Relaxed structures from a DFT study of these cases:
- a Si dangling bond (backed by one Ge, one O and one Si) with added O near the interface of HfO2/SiO2 on Si0.5Ge0.5(001) strained to Si
- a Si dangling bond (backed by one Ge, one O and one Si) near the interface of HfO2/SiO2 on Si0.5Ge0.5(001) strained to Si

They can include metastable forms and reference structures, such as a clean host or a free molecule. Learned potentials proposed many of the starting structures, and made any amorphous part.

A periodic cell (Ge40H3Hf33O131Si82, charge -1), relaxed in r2SCAN:
289
Lattice="10.8885 0 0 0 10.8885 0 1.0953 -0.3708 38.3968" pbc="T T T"
O 8.305 8.12 0.04
Si 9.457 9.265 0.142
Si 4.03 3.853 0.167
Si 1.966 7.047 0.245
Si 4.03 9.43 0.234
Si 1.591 1.733 0.273
Si 7.207 6.963 0.347
Si 7.48 1.8 0.432
Si 9.112 3.609 0.439
Si 0.197 8.101 1.441
Si 2.826 0.084 1.499
Si 5.64 2.742 1.546
Ge 5.596 8.217 1.536
Si 8.471 0.036 1.574
Si 3.021 5.482 1.581
Ge 0.068 2.789 1.679
Si 8.301 5.405 1.68
Si 4.246 1.374 2.914
Si 9.753 6.785 2.938
Ge 1.533 9.51 2.891
Ge 7.01 9.595 2.948
Ge 1.546 4.19 2.984
Ge 4.311 6.832 3.036
Ge 9.745 1.312 3.114
Ge 6.923 4.084 3.068
Si 5.576 0.019 4.349
Si 2.909 2.737 4.311
Si 8.378 8.163 4.301
Si 8.35 2.73 4.423
Si 0.161 5.487 4.41
Si 2.914 8.217 4.362
Ge 5.628 5.477 4.505
Ge 0.249 10.833 4.46
Ge 1.609 1.404 5.813
Ge 6.97 1.354 5.765
Ge 4.182 4.082 5.807
Si 9.714 4.095 5.795
Ge 1.558 6.842 5.763
Ge 7.06 6.871 5.832
Si 4.264 9.547 5.781
Ge 9.666 9.495 5.798
Si 2.948 0.015 7.204
Si 8.344 0.021 7.176
Ge 5.61 2.731 7.196
Si 11.052 2.732 7.191
Si 8.391 5.449 7.207
Si 2.887 5.495 7.196
Si 5.608 8.195 7.196
Ge 11.066 8.159 7.224
Ge 4.263 1.376 8.648
Si 9.69 1.364 8.566
Ge 1.55 4.108 8.582
Ge 6.993 4.112 8.608
Si 4.257 6.813 8.579
Ge 7.013 9.544 8.59
Ge 1.561 9.558 8.614
Ge 9.692 6.804 8.663
Si 10.996 -0.008 9.967
Si 8.344 2.699 9.976
Si 2.941 2.805 10.008
Si 5.577 5.454 9.985
Si 2.938 8.168 9.986
Si 8.349 8.208 10.042
Ge 5.672 0.02 10.054
Ge 11.08 5.436 10.07
Ge 1.536 1.373 11.25
Ge 9.625 4.063 11.418
Ge 6.944 6.814 11.371
Ge 1.589 6.851 11.444
Ge 4.291 9.509 11.426
Ge 7.04 1.393 11.506
Si 4.294 4.122 11.457
Si 9.684 9.558 11.451
Si 2.907 0.076 12.657
Ge 11.063 2.66 12.732
Si 2.961 5.49 12.844
Si 8.286 5.485 12.782
Si 11.034 8.187 12.804
Si 8.345 -0.032 12.936
Si 5.625 2.749 12.882
Ge 5.662 8.162 12.927
Ge 1.525 4.101 14.076
Si 9.672 6.803 14.126
Ge 1.603 9.586 14.052
Si 4.24 1.308 14.151
Ge 9.754 1.315 14.284
Ge 6.991 4.134 14.293
Ge 4.193 6.862 14.395
Ge 7.037 9.523 14.485
Si 2.639 2.51 15.368
Si 10.956 5.367 15.434
Si 0.55 0.182 15.53
Si 8.757 3.059 15.505
Si 3.251 8.766 15.546
Si 5.04 10.423 15.504
Si 5.859 5.764 15.64
Si 8.28 7.819 15.752
O 1.585 1.383 15.928
O 9.852 4.186 15.975
O 7.051 6.791 16.073
O 0.844 6.276 16.43
O 3.13 3.272 16.723
O 8.161 2.291 16.823
H 5.276 0.029 16.893
O 11.214 10.261 16.942
O 2.554 8.741 17.049
O 5.182 5.361 17.064
O 8.966 8.045 17.239
Si 1.302 9.35 17.89
Si 2.626 3.364 18.255
Si 7.902 2.717 18.355
O 6.509 3.539 18.37
O 1.098 3.93 18.389
O 9.968 5.871 18.438
Si 5.335 4.641 18.483
Si 9.836 7.475 18.495
O 11.247 8.252 18.608
O 2.722 1.882 18.889
O 9.288 3.41 18.868
O 3.842 4.2 18.967
Si 10.552 4.463 18.972
O 1.964 10.246 19.077
O 7.527 1.437 19.25
O 5.929 5.609 19.647
Si 2.096 0.766 19.85
O 9.027 7.778 19.935
O 0.604 1.313 20.231
O 6.71 10.06 20.311
Si 7.579 0.535 20.569
O 10.813 4.676 20.558
O 9.17 0.249 20.803
Si 6.414 5.187 21.133
O 2.965 0.601 21.207
Si 10.433 1.042 21.389
O 7.864 4.536 21.399
Si 9.228 7.994 21.524
Hf 6.038 8.786 21.624
O 5.321 4.146 21.777
O 6.408 6.651 21.858
O 10.387 8.952 21.94
O 7.101 1.22 21.95
O 3.293 5.76 21.998
Hf 9.762 4.47 22.129
O 4.185 8.235 22.236
O 10.061 2.414 22.252
O 9.354 6.578 22.384
O 7.887 8.561 22.377
O 2.873 3.152 22.507
Si 3.924 4.365 22.523
O 1.585 7.696 22.485
O 11.104 0.287 22.665
Si 3.048 7.184 22.704
O 5.444 10.267 22.894
Hf 3.168 1.038 23.108
O 11.323 4.821 23.477
Hf 0.726 9.237 23.451
Hf 7.623 6.633 23.649
O 2.624 9.958 23.62
Hf 6.611 0.855 23.838
O 4.931 1.954 23.9
O 1.622 1.82 24.076
O 3.877 4.598 24.184
O 6.505 5.006 24.152
Hf 10.467 1.546 24.278
O 8.437 1.982 24.333
O 8.893 4.871 24.285
O 3.379 7.202 24.381
O 5.919 7.612 24.379
Hf 4.48 9.19 24.439
Hf 1.877 3.834 24.498
O 11.497 7.831 24.992
Hf 10.465 6.034 25.058
O 8.766 7.456 25.112
O 10.663 10.605 25.059
O 6.255 10.153 25.21
Hf 7.54 3.609 25.336
Hf 5.076 5.925 25.311
O 3.75 0.342 25.39
O 11.026 3.08 25.587
O 1.413 5.483 25.799
O 6.609 1.674 25.865
Hf 4.574 2.202 26.035
O 2.749 3.015 26.23
O 5.624 4.014 26.267
Hf 2.192 7.321 26.333
O 3.75 8.777 26.352
O 6.733 6.277 26.656
O 3.795 6.026 26.837
O 8.637 9.771 26.847
O 9.82 5.998 26.935
Hf 6.855 -0.237 27.069
Hf 8.332 7.588 27.102
Hf 10.557 10.422 27.109
O 1.487 0.778 27.175
O 8.03 3.759 27.233
O 1.315 9.124 27.195
Hf 3.057 10.478 27.223
O 9.956 1.453 27.36
Hf 0.972 2.718 27.476
O 4.723 0.901 27.679
O 6.522 8.828 27.879
Hf 6.542 4.917 28.216
O 10.007 7.948 28.344
O 1.978 6.908 28.398
O 7.297 1.137 28.512
O 10.422 3.915 28.528
O 2.269 3.797 28.645
Hf 8.909 2.497 28.699
O 4.934 3.678 28.791
Hf 3.412 5.475 28.817
O 8.056 6.172 28.876
Hf 9.988 5.857 29.072
O 5.256 6.396 29.174
O 2.805 9.723 29.192
O 10.652 10.336 29.198
Hf 0.866 8.514 29.301
Hf 5.628 1.883 29.525
O 0.956 1.87 29.674
O 7.329 3.468 29.728
Hf 5.795 8.335 29.707
O 5.442 10.493 29.989
O 3.758 1.511 30.22
O 11.099 6.939 30.439
Hf 2.388 2.974 30.521
O 9.309 1.881 30.596
O 2.936 5.118 30.706
O 7.411 8.208 30.687
Hf 3.637 10.367 30.843
Hf 10.929 0.492 30.906
O 9.565 4.667 31.06
O 4.434 8.474 31.21
O 0.949 9.363 31.212
O 5.878 2.509 31.563
Hf 7.958 3.244 31.715
O 1.976 0.857 31.924
O 1.084 3.69 31.973
Si 10.604 4.503 32.277
Si 7.739 8.404 32.256
O 3.528 3.382 32.394
O 7.103 4.929 32.397
O 9.199 7.842 32.522
Hf 11.192 7.87 32.465
O 9.909 0.093 32.598
O 2.42 7.215 32.581
O 7.49 9.951 32.63
Si 4.859 2.604 32.839
Hf 2.539 5.185 32.78
O 7.832 1.704 32.946
O 11.261 5.813 32.944
O 3.242 9.839 33.022
O 6.529 7.59 33.074
Si 8.435 0.246 33.241
O 4.289 1.119 33.207
Si 2.776 0.476 33.313
O 4.752 5.945 33.26
Hf 4.083 7.952 33.278
O 9.787 3.58 33.373
Si 6.402 5.938 33.411
O 5.462 3.323 34.174
O 11.215 8.722 34.257
O 1.948 0.776 34.628
O 2.468 5.198 34.741
O 7.209 5.84 34.825
O 8.285 0.065 34.864
Si 10.004 3.431 35.038
O 3.445 7.613 35.135
O 11.529 2.877 35.38
O 3.505 2.54 35.644
O 8.803 2.51 35.566
O 9.668 4.915 35.566
O 9.281 7.465 35.563
Si 5.133 2.798 35.702
Si 10.779 8.138 35.691
O 6.213 1.565 35.826
Si 1.977 1.951 35.758
Si 8.514 6.054 35.784
Si 2.468 6.451 35.763
Si 7.826 1.241 35.874
O 11.847 6.976 36.041
O 10.838 9.212 36.939
O 5.465 3.792 36.953
O 1.886 1.248 37.213
O 2.888 5.88 37.226
O 7.907 5.957 37.285
O 8.158 0.78 37.373
H 5.73 9.608 37.386
H 10.677 3.647 37.497
O 4.005 7.94 38.203
O 3.937 2.372 38.392

A periodic cell (Ge40H3Hf33O131Si82, charge +3), relaxed in r2SCAN:
289
Lattice="10.8885 0 0 0 10.8885 0 1.0953 -0.3708 38.3968" pbc="T T T"
O 2.841 2.749 0.082
Si 4.028 3.861 0.122
O 8.318 8.12 0.131
Si 9.461 9.269 0.099
Si 1.583 1.735 0.237
Si 1.97 7.035 0.187
Si 4.04 9.44 0.182
Si 7.214 6.95 0.31
Si 7.485 1.803 0.377
Si 9.128 3.623 0.395
Si 0.209 8.1 1.437
Si 2.836 0.086 1.491
Si 5.649 2.745 1.539
Ge 5.604 8.229 1.52
Si 8.464 0.041 1.567
Si 3.011 5.478 1.582
Ge 0.059 2.797 1.676
Si 8.315 5.394 1.68
Si 4.252 1.377 2.89
Si 9.76 6.786 2.913
Ge 1.536 9.511 2.86
Ge 7.009 9.598 2.927
Ge 6.921 4.086 3.046
Ge 1.544 4.186 2.963
Ge 4.303 6.848 2.993
Ge 9.736 1.318 3.088
Si 5.578 0.022 4.343
Si 2.907 2.732 4.308
Si 8.376 8.159 4.294
Si 8.348 2.736 4.444
Si 0.154 5.479 4.404
Si 2.913 8.225 4.38
Ge 5.617 5.483 4.499
Ge 0.247 10.833 4.459
Ge 1.558 6.827 5.746
Ge 6.968 1.345 5.756
Ge 1.603 1.403 5.804
Ge 4.178 4.085 5.786
Si 9.717 4.098 5.795
Ge 7.053 6.87 5.819
Ge 9.666 9.493 5.777
Si 4.27 9.556 5.777
Si 2.942 0.014 7.205
Si 8.343 0.01 7.191
Ge 5.607 2.732 7.199
Si 11.051 2.728 7.197
Si 8.382 5.446 7.206
Si 2.889 5.491 7.212
Si 5.608 8.194 7.199
Ge 11.065 8.155 7.225
Ge 4.256 1.377 8.64
Si 9.687 1.361 8.565
Ge 1.545 4.102 8.583
Ge 6.989 4.107 8.603
Si 4.266 6.812 8.582
Ge 7.008 9.532 8.597
Ge 1.56 9.555 8.605
Ge 9.687 6.801 8.651
Si 10.99 -0.017 9.97
Si 8.323 2.682 9.979
Si 2.941 2.811 10.026
Si 5.589 5.448 10.001
Si 2.934 8.167 9.984
Ge 5.663 0.019 10.065
Ge 11.075 5.436 10.079
Si 8.354 8.195 10.06
Ge 1.552 1.351 11.243
Ge 9.608 4.055 11.397
Ge 6.955 6.808 11.397
Ge 1.587 6.853 11.432
Ge 4.287 9.497 11.422
Ge 7.023 1.384 11.516
Si 4.301 4.117 11.467
Si 9.683 9.548 11.453
Si 2.899 0.068 12.706
Ge 11.023 2.623 12.743
Si 2.975 5.524 12.845
Si 11.055 8.189 12.817
Si 8.335 -0.052 12.934
Si 5.624 2.75 12.911
Si 8.28 5.441 12.857
Ge 5.649 8.146 12.955
Ge 1.555 4.055 13.977
Si 9.682 6.809 14.124
Ge 1.603 9.575 14.085
Si 4.237 1.313 14.169
Ge 9.74 1.273 14.287
Ge 6.967 4.105 14.36
Ge 4.18 6.869 14.425
Ge 7.029 9.507 14.469
Si 2.607 2.522 15.442
Si 10.957 5.291 15.462
Si 0.531 0.161 15.583
Si 8.736 2.988 15.562
Si 3.239 8.765 15.605
Si 5.049 10.438 15.558
Si 5.83 5.758 15.709
Si 8.293 7.796 15.824
O 1.54 1.395 15.914
O 9.869 4.132 15.92
O 7.067 6.763 16.046
O 1.084 6.144 16.252
O 3.085 3.317 16.742
H 5.351 0.037 16.93
O 8.209 2.204 16.866
O 11.211 10.24 16.966
O 5.107 5.445 17.105
O 2.533 8.73 17.073
O 8.984 8.045 17.261
Si 1.3 9.352 17.963
O 6.512 3.59 18.168
Si 2.608 3.368 18.317
O 10.035 5.871 18.309
Si 7.874 2.733 18.386
O 1.082 3.938 18.401
Si 5.335 4.651 18.506
Si 9.832 7.454 18.561
O 11.253 8.218 18.6
O 9.262 3.453 18.832
O 2.71 1.862 18.861
O 3.851 4.185 18.98
Si 10.538 4.481 19.01
O 1.971 10.258 19.098
O 7.408 1.525 19.31
O 5.976 5.576 19.647
Si 2.106 0.781 19.9
O 9.013 7.719 19.948
O 0.615 1.332 20.24
O 6.7 10.072 20.302
Si 7.559 0.546 20.591
O 10.771 4.757 20.561
O 9.169 0.302 20.695
O 2.994 0.612 21.219
Si 6.426 5.198 21.17
Si 10.41 1.06 21.381
O 7.87 4.53 21.39
Si 9.226 8.001 21.55
Hf 6.027 8.821 21.663
O 5.32 4.159 21.775
O 6.427 6.677 21.846
O 10.413 8.959 21.856
O 7.133 1.197 21.991
O 3.293 5.763 21.985
O 10.048 2.438 22.226
Hf 9.747 4.48 22.182
O 4.176 8.24 22.19
O 9.349 6.595 22.403
O 7.899 8.596 22.382
O 2.885 3.151 22.505
Si 3.923 4.374 22.532
O 1.579 7.701 22.464
O 11.035 0.284 22.658
Si 3.044 7.193 22.688
O 5.409 10.301 22.91
Hf 3.189 1.048 23.148
Hf 0.717 9.236 23.431
O 11.328 4.834 23.472
O 2.602 9.964 23.608
Hf 7.617 6.665 23.675
Hf 6.61 0.859 23.883
O 4.943 1.982 23.925
O 1.607 1.82 24.054
O 6.504 5.031 24.141
O 3.869 4.616 24.184
Hf 10.456 1.544 24.288
O 8.432 2 24.336
O 8.893 4.878 24.27
O 3.377 7.222 24.364
O 5.909 7.64 24.358
Hf 1.874 3.837 24.499
Hf 4.457 9.207 24.454
O 11.495 7.834 24.972
Hf 10.464 6.041 25.065
O 8.771 7.47 25.12
O 10.66 10.604 25.054
O 6.242 10.157 25.224
Hf 7.532 3.621 25.337
Hf 5.069 5.942 25.305
O 3.738 0.354 25.372
O 11.022 3.09 25.579
O 1.411 5.488 25.798
O 6.612 1.68 25.888
Hf 4.575 2.22 26.058
O 2.742 3.016 26.222
O 5.618 4.028 26.252
Hf 2.182 7.329 26.326
O 3.741 8.785 26.353
O 6.731 6.28 26.643
O 3.79 6.039 26.831
O 8.627 9.775 26.849
O 9.815 5.995 26.937
Hf 6.843 -0.246 27.087
Hf 8.324 7.595 27.11
Hf 10.545 10.428 27.102
O 1.475 0.785 27.172
O 8.022 3.761 27.233
O 1.3 9.125 27.186
Hf 3.041 10.486 27.218
O 9.946 1.461 27.347
Hf 0.957 2.724 27.467
O 4.711 0.893 27.679
O 6.528 8.807 27.881
Hf 6.53 4.92 28.208
O 9.997 7.943 28.349
O 1.958 6.903 28.391
O 7.29 1.127 28.524
O 10.412 3.912 28.534
O 2.262 3.792 28.642
Hf 8.897 2.495 28.691
O 4.924 3.657 28.763
Hf 3.395 5.477 28.799
O 8.045 6.17 28.875
Hf 9.976 5.855 29.064
O 5.243 6.382 29.171
O 2.789 9.716 29.177
O 10.641 10.336 29.194
Hf 0.857 8.515 29.287
Hf 5.618 1.878 29.512
O 0.947 1.865 29.678
O 7.313 3.464 29.726
Hf 5.797 8.317 29.703
O 5.424 10.462 29.97
O 3.757 1.498 30.234
O 11.084 6.943 30.448
Hf 2.383 2.964 30.509
O 9.29 1.877 30.601
O 2.93 5.12 30.701
O 7.411 8.199 30.694
Hf 3.623 10.35 30.822
Hf 10.918 0.491 30.895
O 9.549 4.658 31.07
O 4.425 8.455 31.213
O 0.954 9.363 31.204
O 5.88 2.487 31.565
Hf 7.948 3.232 31.698
O 1.971 0.855 31.933
O 1.083 3.692 31.969
Si 10.602 4.5 32.271
Si 7.731 8.41 32.258
O 3.526 3.383 32.392
O 7.103 4.917 32.409
Hf 11.179 7.861 32.424
O 9.906 0.085 32.602
O 2.41 7.215 32.589
O 9.189 7.854 32.557
O 7.471 9.958 32.634
Hf 2.532 5.186 32.746
Si 4.853 2.599 32.823
O 11.25 5.811 32.948
O 7.836 1.718 32.988
O 3.253 9.839 33.029
O 6.521 7.591 33.08
Si 8.431 0.245 33.227
Hf 4.084 7.953 33.247
Si 2.777 0.472 33.305
O 4.281 1.136 33.26
O 4.745 5.939 33.266
O 9.802 3.571 33.386
Si 6.393 5.938 33.396
O 5.456 3.329 34.167
O 11.242 8.702 34.254
O 1.951 0.77 34.636
O 2.444 5.18 34.736
O 7.203 5.84 34.829
O 8.29 0.053 34.866
Si 10.007 3.427 35.023
O 3.453 7.611 35.15
O 11.525 2.877 35.422
O 8.823 2.509 35.617
O 9.672 4.903 35.593
O 9.292 7.46 35.608
Si 1.974 1.954 35.733
O 3.507 2.538 35.704
Si 5.13 2.794 35.667
Si 8.519 6.045 35.749
Si 2.471 6.446 35.72
Si 10.797 8.119 35.662
Si 7.828 1.241 35.838
O 6.216 1.578 35.855
O 11.867 6.987 36.108
O 5.456 3.793 36.947
O 10.826 9.214 36.931
O 1.876 1.253 37.218
O 2.905 5.856 37.208
O 7.914 5.949 37.281
H 5.728 9.618 37.336
O 8.136 0.763 37.367
H 10.742 3.717 37.496
O 4.019 7.935 38.235

A periodic cell (Ge40H3Hf33O131Si82, charge -1), relaxed in r2SCAN:
289
Lattice="10.8885 0 0 0 10.8885 0 1.0953 -0.3708 38.3968" pbc="T T T"
O 2.853 2.748 0.022
O 8.315 8.125 0.048
Si 4.047 3.856 0.149
Si 9.473 9.264 0.108
Si 1.981 7.043 0.219
Si 4.043 9.431 0.195
Si 1.605 1.732 0.271
Si 7.22 6.961 0.323
Si 7.498 1.799 0.407
Si 9.132 3.61 0.412
Si 0.214 8.103 1.406
Si 8.499 0.041 1.545
Si 2.847 0.084 1.472
Si 5.662 2.748 1.52
Ge 5.61 8.224 1.501
Si 3.043 5.489 1.558
Ge 0.08 2.797 1.664
Si 8.319 5.405 1.651
Si 4.266 1.379 2.878
Si 9.77 6.789 2.898
Ge 1.549 9.512 2.854
Ge 7.027 9.603 2.906
Ge 6.939 4.09 3.038
Ge 1.563 4.202 2.953
Ge 4.329 6.845 3.005
Ge 9.76 1.318 3.09
Si 5.596 0.027 4.305
Si 2.928 2.745 4.267
Si 2.931 8.228 4.325
Si 8.395 8.168 4.25
Si 8.365 2.737 4.391
Si 0.176 5.499 4.372
Ge 0.271 10.838 4.422
Ge 5.647 5.488 4.467
Ge 6.982 1.36 5.724
Ge 1.571 6.856 5.72
Ge 9.683 9.498 5.746
Si 4.284 9.561 5.734
Ge 1.629 1.415 5.766
Ge 4.197 4.092 5.76
Si 9.731 4.107 5.75
Ge 7.082 6.883 5.784
Si 8.36 0.02 7.118
Ge 5.623 2.741 7.147
Si 11.071 2.743 7.136
Si 2.897 5.505 7.141
Si 5.63 8.208 7.139
Si 2.972 0.033 7.152
Si 8.409 5.462 7.156
Ge 11.085 8.176 7.179
Si 9.707 1.365 8.492
Ge 1.562 4.12 8.528
Ge 7.01 4.124 8.55
Si 4.272 6.828 8.504
Ge 7.028 9.554 8.539
Ge 4.277 1.395 8.602
Ge 9.713 6.815 8.608
Ge 1.585 9.583 8.558
Si 11.025 0.025 9.904
Si 8.359 2.69 9.891
Si 5.578 5.466 9.906
Si 2.97 8.19 9.909
Ge 5.69 0.038 9.999
Si 2.951 2.828 9.957
Ge 11.093 5.445 10.017
Si 8.37 8.216 9.979
Ge 1.546 1.41 11.213
Ge 9.637 4.037 11.334
Ge 6.942 6.819 11.284
Ge 7.055 1.42 11.444
Si 4.307 4.148 11.397
Ge 1.629 6.869 11.355
Ge 4.305 9.53 11.365
Si 9.713 9.583 11.361
Si 2.921 0.1 12.597
Ge 11.073 2.69 12.714
Si 8.226 5.404 12.655
Si 11.084 8.215 12.688
Si 8.388 -0.003 12.84
Si 5.633 2.777 12.819
Si 3.001 5.548 12.786
Ge 5.692 8.181 12.845
Si 9.642 6.774 13.85
Ge 1.598 4.134 14.036
Ge 1.619 9.614 13.992
Si 4.258 1.345 14.083
Ge 9.757 1.322 14.246
Ge 6.953 4.139 14.289
Ge 4.242 6.906 14.347
Ge 7.094 9.548 14.36
Si 10.834 5.316 15.194
Si 2.683 2.536 15.359
Si 3.35 8.866 15.439
Si 5.14 10.486 15.406
Si 0.57 0.207 15.48
Si 8.698 3.016 15.484
Si 8.337 7.789 15.504
Si 5.866 5.817 15.66
O 1.596 1.421 15.85
O 9.801 4.196 15.855
O 7.102 6.834 15.977
O 0.535 6.34 16.335
O 3.147 3.282 16.721
H 5.37 0.063 16.803
O 8.184 2.272 16.837
O 9.304 7.899 16.825
O 11.286 10.301 16.897
O 2.704 8.889 16.958
O 5.2 5.535 17.117
Si 10.546 7.079 17.507
Si 1.423 9.42 17.825
O 6.6 3.703 18.241
Si 2.666 3.364 18.278
O 0.589 8.121 18.306
Si 7.919 2.769 18.369
O 1.159 3.998 18.393
Si 5.385 4.729 18.51
O 10.076 5.873 18.452
O 9.346 3.412 18.814
O 2.693 1.882 18.891
O 3.906 4.194 18.939
Si 10.595 4.447 19.04
O 1.958 10.262 19.078
O 7.426 1.582 19.32
O 5.926 5.618 19.753
Si 2.054 0.785 19.889
O 11.431 1.301 20.212
O 8.085 7.868 20.384
O 6.583 10.223 20.431
Si 7.495 0.655 20.649
O 10.805 4.648 20.612
O 9.087 0.319 20.784
O 2.892 0.616 21.233
Si 6.445 5.067 21.221
O 7.89 4.382 21.323
Hf 6.34 8.474 21.282
Si 10.378 1.044 21.397
Si 8.988 7.99 21.708
O 5.317 4.038 21.8
O 3.415 5.8 21.948
O 10.299 8.819 21.865
O 7.077 1.342 22.035
O 6.436 6.456 22.05
Hf 9.725 4.464 22.198
O 10.063 2.414 22.275
O 1.783 7.845 22.272
O 4.465 8.251 22.255
O 2.855 3.174 22.512
Si 3.925 4.369 22.537
O 9.225 6.548 22.493
O 11.001 0.215 22.64
Si 3.204 7.254 22.629
O 7.726 8.607 22.723
O 5.035 -0.221 23.034
Hf 3.264 0.987 23.143
Hf 0.742 9.179 23.351
O 11.308 4.829 23.489
O 2.573 9.964 23.686
Hf 6.498 0.91 23.886
Hf 7.562 6.621 23.855
O 1.605 1.784 24.067
O 4.913 2.152 24.06
O 3.827 4.647 24.182
O 6.482 4.932 24.228
Hf 10.466 1.505 24.293
O 3.386 7.229 24.313
O 8.442 1.989 24.397
O 8.88 4.842 24.364
Hf 4.537 9.208 24.391
Hf 1.866 3.79 24.477
O 5.898 7.561 24.58
O 11.522 7.781 24.871
Hf 10.462 5.999 25.104
O 10.652 10.569 25.064
O 8.821 7.449 25.218
O 6.312 10.122 25.154
O 3.756 0.387 25.448
Hf 7.535 3.568 25.397
Hf 5.039 5.873 25.358
O 11.013 3.078 25.59
O 1.421 5.477 25.803
O 6.592 1.637 25.942
Hf 4.549 2.218 26.136
O 2.718 3.027 26.241
Hf 2.188 7.332 26.276
O 3.724 8.786 26.297
O 5.606 4.009 26.368
O 6.777 6.208 26.696
O 3.77 6.051 26.858
O 8.626 9.742 26.905
O 9.848 5.958 26.998
Hf 10.545 10.408 27.094
Hf 6.84 10.625 27.054
O 1.474 0.764 27.194
Hf 8.324 7.556 27.176
O 1.276 9.085 27.17
Hf 3.046 10.457 27.203
O 8.022 3.708 27.298
O 9.948 1.437 27.355
Hf 0.95 2.706 27.462
O 4.721 0.833 27.741
O 6.481 8.798 27.883
Hf 6.528 4.865 28.267
O 1.95 6.892 28.38
O 9.978 7.908 28.413
O 7.3 1.058 28.551
O 10.413 3.86 28.568
Hf 8.898 2.439 28.719
O 2.25 3.784 28.654
O 4.914 3.597 28.839
Hf 3.37 5.476 28.816
O 8.052 6.112 28.938
Hf 9.985 5.806 29.103
O 5.233 6.355 29.188
O 2.802 9.665 29.168
O 10.658 10.311 29.206
Hf 0.86 8.48 29.287
Hf 5.621 1.799 29.554
O 0.965 1.836 29.71
Hf 5.767 8.309 29.709
O 7.32 3.402 29.764
O 5.41 10.439 30.046
O 3.743 1.452 30.263
Hf 2.404 2.948 30.513
O 11.12 6.9 30.462
O 9.309 1.836 30.63
O 2.923 5.112 30.716
O 7.393 8.193 30.682
Hf 3.577 10.307 30.844
Hf 10.933 0.458 30.91
O 9.566 4.62 31.09
O 4.395 8.413 31.217
O 0.997 9.327 31.208
O 5.89 2.433 31.598
Hf 7.961 3.191 31.727
O 1.972 0.807 31.964
O 1.1 3.657 31.985
Si 7.74 8.375 32.245
Si 10.616 4.461 32.292
O 3.547 3.361 32.389
O 7.106 4.883 32.405
Hf 11.2 7.829 32.438
O 9.202 7.815 32.51
O 9.92 0.037 32.615
O 2.416 7.181 32.611
O 7.491 9.917 32.649
Hf 2.543 5.153 32.775
Si 4.86 2.567 32.851
O 7.855 1.669 32.992
O 11.261 5.776 32.962
O 6.534 7.554 33.067
O 3.263 9.806 33.054
Si 8.45 0.202 33.253
Si 2.781 0.437 33.339
O 4.278 1.108 33.283
O 4.757 5.909 33.271
Hf 4.092 7.919 33.269
O 9.809 3.535 33.397
Si 6.406 5.904 33.404
O 5.466 3.304 34.182
O 11.233 8.687 34.244
O 1.951 0.735 34.662
O 2.468 5.16 34.75
O 7.218 5.813 34.823
O 8.298 0.021 34.884
Si 10.016 3.399 35.047
O 3.46 7.584 35.148
O 11.538 2.85 35.41
O 8.822 2.479 35.6
O 9.675 4.882 35.585
O 9.297 7.438 35.567
O 3.513 2.517 35.679
Si 5.139 2.775 35.697
Si 2.478 6.423 35.75
Si 10.797 8.11 35.669
O 6.222 1.545 35.844
Si 1.986 1.924 35.765
Si 8.525 6.028 35.769
Si 7.834 1.211 35.868
O 11.862 6.958 36.064
O 5.477 3.78 36.947
O 10.846 9.201 36.915
O 1.893 1.23 37.232
O 2.902 5.855 37.224
O 7.914 5.947 37.278
O 8.155 0.749 37.379
H 5.742 9.609 37.35
H 10.723 3.667 37.49
O 4.016 7.941 38.189
